Calculations on the etch step (*O)3Si(NH2) + HF(g) + NH3(g) → (*O)2SiF(NH2) + *OH + NH3(g) (HF breaking the Si-O back bond, with NH3 as the proton's relay) on α-cristobalite SiO2(101) with 4.9 NH2 per nm² (lateral cell size: 1.63 nm²) with HSE06-D3(BJ)//r2SCAN+rVV10 (remark: not checked against measurements; a better way to the gas may need less; the surface is metastable, as it has a lower form) yield a desorption energy of the gas-phase product of 0.38 eV. With HSE06-D3(BJ)//r2SCAN+rVV10, we obtain for the etch step *Hf + *OH + HF(g) → *Hf-F + H2O(g) (HF turning OH into H2O) on hydroxylated m-HfO$_{2}$(001) [7.6 bridging OH nm⁻²] (in-plane supercell area: 1.06 nm2) (remark: not checked against measurements; a better way to the gas may need less) a product desorption energy of 0.60 eV. With rev-vdW-DF2//r2SCAN+rVV10, we obtain for the etch step *NbOF2 + *F → NbOF3(g) (the Nb is an adatom, and takes F from the terrace) on Nb(110) with 3.3×10¹⁴ cm⁻² F adsorbed on the terrace (in-plane supercell area: 1.23 nm2) (remark: not checked against measurements) a product desorption energy, starting from its lowest-energy adsorption mode found of 3.05 eV. Calculations on the reaction O-Sn(NMe2)3* + H2O → O-Sn(NMe2)2(OH)* + HNMe2 (co-reactant's ligand exchange; following O-H* + Sn(NMe2)4 → O-Sn(NMe2)3* + HNMe2; the grafted Sn is bonded to one O and one OH of the surface) on hydroxylated rutile SnO$_{2}$(110) with 4.7 on-top OH and 4.7 bridging OH per square nanometre (1.29 nm² simulation cell) with rev-vdW-DF2//r2SCAN+rVV10 (remark: not checked against measurements; includes a rearrangement after desorption; other bonds change too; sensitive to the slab's thickness) yield a desorption energy of the gaseous product of -0.56 eV.